Simulation summary

Task: estimate the r2SCAN result for As2 Ba1 Fe4 P2 Sr1 in Amm2, orthorhombic.
Answer: mean interatomic distance between barium and its 22 nearest neighbouring atoms 3.592 Å